First-principles data

We ran r²SCAN on Ba3Sc(BO3)3 (R-3) and found that its shear modulus μ is 43 GPa and its tensile modulus is 110 GPa.
We ran r2SCAN+rVV10 on tetragonal La₅BiTe₄ (I4/mmm) and found that its shear modulus μ is 27 GPa and its tensile modulus is 71 GPa.
When CdTi3N2 (P63/mmc) is calculated with LDA, the shear modulus μ is 111 GPa and the tensile modulus is 277 GPa.
We ran r²SCAN on kappa-phase Hf₉Mo₄Si and found that its shear modulus μ is 63 GPa and its tensile modulus is 165 GPa.
We ran r²SCAN on triclinic Ti₇O₁₃ (P1̄) and found that its shear modulus μ is 97 GPa and its tensile modulus is 250 GPa.
When orthorhombic Cu₂CdSnTe₂S₂ (Fmm2) is calculated with r2SCAN+rVV10, the shear modulus μ is 21 GPa and the tensile modulus is 57 GPa.
When rhombohedral CaSnSe₂ (R3̄m) is calculated with r2SCAN+rVV10, the shear modulus μ is 32 GPa and the tensile modulus is 79 GPa.
When tetragonal Cu₄Hg₈Ga₃NbS₁₆ (I4̄) is calculated with r²SCAN, the shear modulus μ is 22 GPa and the tensile modulus is 60 GPa.
When tetragonal La₂ZnBi₄ (P4̄m2) is calculated with r2SCAN+rVV10, the shear modulus μ is 31 GPa and the tensile modulus is 80 GPa.
When orthorhombic Ba₅Sb₄ (Cmce) is calculated with r2SCAN+rVV10, the shear modulus μ is 16 GPa and the tensile modulus is 40 GPa.
We ran r²SCAN on monoclinic Sc₄SbTe₄ (C2/m) and found that its shear modulus μ is 33 GPa and its tensile modulus is 81 GPa.
When monoclinic Ca₂AgSbO₆ (P2₁/m) is calculated with r²SCAN, the shear modulus μ is 56 GPa and the tensile modulus is 145 GPa.
We ran r²SCAN on hexagonal Ta₅Si₃N (P6₃/mcm) and found that its shear modulus μ is 134 GPa and its tensile modulus is 339 GPa.
We ran r²SCAN on monoclinic Ta₂SeS₂ (P2₁/m) and found that its shear modulus μ is 51 GPa and its tensile modulus is 128 GPa.
We ran r2SCAN+rVV10 on hexagonal LuInO₃ (P6₃cm) and found that its shear modulus μ is 65 GPa and its tensile modulus is 173 GPa.
We ran r²SCAN on tetragonal Ca₂TiPt₇As₂P (I4̄m2) and found that its shear modulus μ is 49 GPa and its tensile modulus is 133 GPa.
When LiGdTe2 (R-3m) is calculated with r2SCAN+rVV10, the shear modulus μ is 21 GPa and the tensile modulus is 53 GPa.
We ran r2SCAN+rVV10 on K2Cu5Te5 (Cmcm) and found that its shear modulus μ is 14 GPa and its tensile modulus is 38 GPa.
When tetragonal Rh₂MnSb (I4/mmm) is calculated with r²SCAN, the shear modulus μ is 75 GPa and the tensile modulus is 198 GPa.
When tetragonal AlTa₂O₆ (P4₂/mnm) is calculated with r²SCAN, the shear modulus μ is 131 GPa and the tensile modulus is 336 GPa.
When Ta2Pd3 (I4/mmm) is calculated with r²SCAN, the shear modulus μ is 73 GPa and the tensile modulus is 195 GPa.
We ran r²SCAN on tetragonal Mn₆ZnGaN₂ (P4/mmm) and found that its shear modulus μ is 69 GPa and its tensile modulus is 171 GPa.
We ran r2SCAN+U on Mg8V5O16 (C2/m) and found that its shear modulus μ is 108 GPa and its tensile modulus is 263 GPa.
We ran r²SCAN on trigonal SrAlGeH (P3m1) and found that its shear modulus μ is 44 GPa and its tensile modulus is 103 GPa.